First-principles data

ordered GaSb$_{0.75}$As$_{0.25}$(210) slab (space group P$\bar{4}$3m)
functional: r²SCAN+rVV10
surface energy per unit area: 0.87 J m⁻²

Pd$_6$La$_2$P$_3$(21$\bar{3}$0) slab (space group P$\bar{6}$2m)
functional: GGA-PBEsol
surface energy per unit area: 1.25 J m⁻²

BiPr$_3$O$_4$Br$_4$(001) slab (space group Pmm2)
functional: r²SCAN
surface energy per unit area: 0.08 J m⁻²

Na8Tl7Ni8GeF48 (space group C2), (100) surface
functional: r²SCAN
surface energy per unit area: 0.94 J m⁻²

NiNbAs(112) slab (space group Pnma), NSP calculation
functional: r²SCAN+rVV10
surface energy per unit area: 1.75 J m⁻²

Ta$_{12}$Ca$_7$SiO$_{38}$(10$\bar{1}$0) slab (space group R3)
functional: r²SCAN
remark: may be polar
surface energy per unit area: 0.88 J m⁻²

Ta$_2$CSe$_2$(0001) slab (space group P3m1)
functional: vdW-DF-cx
surface energy per unit area: 0.21 J m⁻²

Zr6FeBi2 (space group P-62m), (0001) surface
functional: r²SCAN
surface energy per unit area: 1.49 J m⁻²

InO (space group Pbca), (100) surface
functional: r²SCAN
surface energy per unit area: 0.96 J m⁻²

Ni$_2$HfCe(111) slab (space group Amm2), NSP calculation
functional: r²SCAN
surface energy per unit area: 1.33 J m⁻²

sodium ditellurite(11$\bar{1}$) slab (space group C2/c)
functional: r²SCAN
surface energy per unit area: 0.27 J m⁻²

GaPdLa(100) slab (space group Pnma)
functional: r²SCAN
surface energy per unit area: 1.11 J m⁻²

Ni$_{14}$FeTi(100) slab (space group P4/mmm)
functional: r²SCAN
surface energy per unit area: 2.51 J m⁻²

bismuth oxytelluride(116) slab (space group I4/mmm)
functional: r²SCAN+rVV10
surface energy per unit area: 0.61 J m⁻²

Ba$_2$SiTe$_4$(11$\bar{2}$) slab (space group P2$_1$/m)
functional: r²SCAN+rVV10
surface energy per unit area: 0.41 J m⁻²

Rb4ThO4 (space group C2/m), (101) surface
functional: r²SCAN
surface energy per unit area: 0.19 J m⁻²